Computed values

With HSE06, we obtain for silicon replacing gallium complexed with silicon replacing gallium in GaP (gallium(III) phosphide) a binding energy (positive if they attract) (Fermi level at the valence band's top) of -0.37 eV, a binding energy (positive if they attract) (Fermi level at mid-gap) of -0.37 eV, a binding energy (positive if they attract) (Fermi level at the conduction band's bottom) of 0.38 eV and a binding energy (positive if they attract) (between neutral defects) of 0.38 eV.
Calculations on the (100) surface of BaFe2(P2O7)2 (P-1) (ending in O over half a plane of Ba and P, from the bulk band edges) with r2SCAN+U yield an electron affinity of 5.02 eV.
With r2SCAN, we obtain for the (001) surface of CuHg2BSe4 (I-4) (ending in Hg (out of CuHg) over 2 Se) a work function of 3.57 eV.
Calculations on interstitial H in CaTiTeO6 (P312) with r2SCAN with HSE06 band edges yield a unpaired electrons (charge +1) of 0.00, a unpaired electrons (charge 0) of 1 and a unpaired electrons (charge -1) of 0.00.
Calculations on a neutral scandium vacancy defect in tetragonal Ag1 Au2 Sc3 (P4/mmm) (1a position, fractional coordinates 0, 0, 0, scandium-rich environment) with r2SCAN yield a unrelaxed formation energy of 2.36 eV and a change of net moment of 0.0 μB.
With r2SCAN, we obtain for an oxygen vacancy defect complexed with nitrogen replacing oxygen in monoclinic InGaZnO4 (indium gallium zinc oxide) (P2/m) (long-range-ordered alloy) (remark: the host may rearrange around N_O–v_O(+4); N_O–v_O(+4) may not be converged) a transition level above valence band (+4/+2) of -0.33 eV.
Calculations on the (010) face of monoclinic Sr2GeO4 (strontium orthogermanate) (P21/c) (top layer a half-occupied layer of Sr, then O, from the bulk band edges) with r2SCAN yield an ionization potential of 4.73 eV.
Calculations on a magnesium-on-tellurium antisite defect in monoclinic Mg1 O6 Sr2 Te1 (C2/m) with HSE06 (remark: further charges may be stable) yield a transition level above valence band (0/-1) of 1.12 eV, a transition level below conduction band (0/-1) of 3.46 eV, a transition level above valence band (-1/-3) of 1.83 eV, a transition level below conduction band (-1/-3) of 2.75 eV, a transition level above valence band (-3/-4) of 2.36 eV and a transition level below conduction band (-3/-4) of 2.22 eV.
Calculations on Cu vacancy in Cu2HfTe3 (C2/m) (site 4i at 0.29 0 0.58) with r2SCAN with HSE06 band edges yield a transition level above valence band (0/-1) of 0.02 eV and a transition level below conduction band (0/-1) of 0.53 eV.
With r2SCAN, we obtain for the orthorhombic B6 Nb5 (021) surface (Cmmm) (top layer a half-occupied layer of Nb, then Nb, Nb and B) a tensile surface stress averaged over directions of 3.6 N/m.
Calculations on an oxygen interstitial in rhombohedral Mg3 O6 W1 (R-3) (at the chemical potential limit most favorable to the defect) with r2SCAN with HSE06 band edges yield a formation energy with Fermi level at valence band top (charge +2) of 0.36 eV, a formation energy with Fermi level at valence band top (charge +1) of 1.22 eV, a formation energy with Fermi level at valence band top (charge 0) of 2.63 eV and a formation energy with Fermi level at valence band top (charge -2) of 8.09 eV.
With r2SCAN+U, we obtain for the (100) face of pyroxmangite (manganese(II) metasilicate) (P-1) (top layer O (out of MnO3), then Mn (out of MnO), O (out of MnO), MnO2 (out of MnO3) and Si) an outer atoms move out from slab middle (O) of 0.00 Å.
Calculations on the B2 LaZn (100) surface (top layer La, then Zn) with r2SCAN yield a work function of 2.84 eV.
With HSE06, we obtain for an aluminum interstitial in hexagonal AgAlO2 (silver aluminum oxide) (P63/mmc) a transition level above valence band (+3/+2) of 0.65 eV, a transition level below conduction band (+3/+2) of 2.19 eV, a transition level above valence band (+2/+1) of 1.12 eV and a transition level below conduction band (+2/+1) of 1.72 eV.
With r2SCAN with HSE06 band edges, we obtain for strontium replacing silver in tetragonal Ag1 Cd1 Cu1 Se4 Si1 (I-4) a transition level above valence band (+1/0) of 1.36 eV and a transition level below conduction band (+1/0) of 0.01 eV.
With r2SCAN, we obtain for migration of the germanium interstitial in monoclinic zirconium oxide (q=0) a migration barrier (within the (1 0 0) plane) of 2.63 eV and a upper bound on the migration barrier (in all three dimensions) of 2.80 eV.
Calculations on monoclinic S12 V7 (C2/m) with r2SCAN+rVV10 yield an exfoliation energy of 26.2 meV/Å², an exfoliation energy of 37 meV/atom, an exfoliation energy from a better stacking of 27.6 meV/Å², a layer states at Fermi level of 0.36 per eV per atom and a layer work function of 6.16 eV.
Calculations on the (101) surface of HfTaSn (I4/mmm) (ending in half a plane of Ta over Sn) with r2SCAN yield an outer atoms move out from slab middle (Ta) of -0.61 Å.
Calculations on a random alloy of Cd0.107Mg0.893SiAs2 (I-42d) with r2SCAN yield a formation energy of -0.40 eV per atom.
With r2SCAN with HSE06 band edges, we obtain for N on S's site in BiGa2S4 (P4/nnc) (in the growth that favours it most) a formation energy with Fermi level in mid gap of 2.04 eV.
Calculations on the monoclinic ordered Rb0.5Li0.5F (010) surface (C2/c) (top layer 2 Li, then F) with r2SCAN yield a filled surface states above valence top of 0.27 eV and a tensile surface stress averaged over directions of 0.2 N/m.
Calculations on the alpha-TiAu (100) surface (top layer TiAu, then TiAu) with r2SCAN yield a tensile surface stress averaged over directions of 1.6 N/m.
With r2SCAN, we obtain for a neutral lutetium vacancy defect in zircon lutetium vanadate (μ_Lu at the Lu-rich limit) a change of net moment of 1 μB.
Calculations on a zirconium vacancy defect complexed with tungsten replacing hafnium in monoclinic ordered Hf0.5Zr0.5O2 (Pc) (long-range-ordered alloy) with r2SCAN (remark: v_Zr can rearrange into a lower defect; a level of W_Hf–v_Zr may be missing) yield a binding energy (positive if they attract) (W_Hf(+2) + v_Zr(-2) → W_Hf–v_Zr(0)) of 1.15 eV, a binding energy (positive if they attract) (W_Hf(+2) + v_Zr(-4) → W_Hf–v_Zr(-2)) of 1.74 eV, a binding energy (positive if they attract) (W_Hf(+1) + v_Zr(-4) → W_Hf–v_Zr(-3)) of 1.16 eV and a binding energy (positive if they attract) (W_Hf(0) + v_Zr(-4) → W_Hf–v_Zr(-4)) of 0.23 eV.